First-principles data

| Compound | Space group | System | Theory | Remark | Result |
|---|---|---|---|---|---|
| RuSi2 | Fm-3m | - | PBE | - | calculated band gap 0.00 eV |
| YTiO3 | Pm-3m | - | PBE | - | ΔE$_{f}$ -2.97 eV per atom |
| RuCo$_{2}$Si$_{6}$ | P$\bar{3}$m1 | (11$\bar{2}$0) biaxial strain, ε = -1% | LDA | doubtful | elastic strain energy 2.320 meV per atom |
| InAl$_{3}$O$_{6}$ | R3 | (11$\bar{2}$0) in-plane biaxial strain of +3%, no out-of-plane cell relaxation | HSE06@PBE | - | calculated min. direct gap 5.016 eV |
| TaVO$_{5}$ | P2$_{1}$/m | - | r²SCAN | - | hole conductivity effective mass (directional harmonic mean) 2.424 m₀ |
| TaNbP$_{2}$ | Pmm2 | Pmm2 atomic arrangement with 38% mixed pairs | PBE | - | N(E) within ~0.4 eV of E$_{F}$ 0.224 states/eV per atom; relative energy vs. the Pmm2 ordering with 25% heteroatomic pairs -0.455 meV per atom |
| beta-indium(II) selenide | - | (0001) biaxial strain, ε = +1.5% | PBEsol+D3(BJ) | - | elastic strain energy 3.086 meV per atom; mean in-plane stress σ$_{∥}$ (positive = tensile) 1.141 GPa |
| WMoO$_{5}$ | Amm2 | - | HSE06 | - | calculated band gap 0.00 eV |